Compound	System	Theory	Remark	Result
a free-standing (110) film of 8 cation layers cut from monoclinic (P21/c) ZrO2	with 3 × (O added as a peroxide) on each face per 39 Å² cell	one-shot HSE06 on r2SCAN+rVV10 orbitals and geometries	this method missed its lab check; the k-mesh can miss a band edge	average bulk-referenced IP of the two surfaces 8.62 eV
a-InGaZnO (In:Ga:Zn = 4:1:1)	O atom (bonded to 3 In; to 3 In and 1 Ga without the defect; 2.72 Å from the defect) at an O vacancy holding one H (charge +1; as H on metal; the missing O was bonded to 1 In and 2 Ga; nearest metals Ga at 1.8 Å, In at 2.3 Å, Ga at 2.7 Å, In at 3.6 Å and In at 3.6 Å)	DFT-r2SCAN	not checked against measurements; a learned potential made the glass; without the cell's charged background, about 0.2 eV higher per unit of positive charge; with the core hole its sign may differ	initial-state chemical shift of the O 1s binding energy from its mean in the defect-free film -0.15 eV; change in the atom's initial-state O 1s binding energy on introducing the defect 0.10 eV
CuCl + BH<sub>3</sub> → CuH + BH<sub>2</sub>Cl (gas-phase ligand exchange)	-	collision-limit rate theory on PW6B95-D3(BJ)//ωB97X-D3(BJ)	not checked against measurements; no saddle was found, and the real rate may be far lower	log10 of an upper limit on the rate constant (cm³ molecule⁻¹ s⁻¹) at 100 °C in the high-pressure limit -11.6; log10 of an upper limit on the rate constant (cm³ molecule⁻¹ s⁻¹) at 200 °C in the high-pressure limit -11.0; log10 of an upper limit on the rate constant (cm³ molecule⁻¹ s⁻¹) at 300 °C in the high-pressure limit -10.6; log10 of an upper limit on the rate constant (cm³ molecule⁻¹ s⁻¹) at 400 °C in the high-pressure limit -10.4
monoclinic hafnium oxide	interstitial Fe (Fe<sub>i</sub>), charge -1, spin 1/2, about C1 symmetry, nucleus: O with 4 Hf at 2.18 to 2.26 Å and 1 Fe at 2.20 Å, 2.2 Å from the atom with the most spin	DFT-HSE06	-	¹⁷O principal hyperfine coupling constant (smallest in magnitude) -33.9 MHz; oxygen-17 hyperfine interaction tensor eigenvalue with the middle absolute value -34.9 MHz; oxygen-17 hyperfine interaction tensor eigenvalue farthest from zero -51.6 MHz; core spin-polarisation contribution to A<sub>iso</sub>(¹⁷O) 3.65 MHz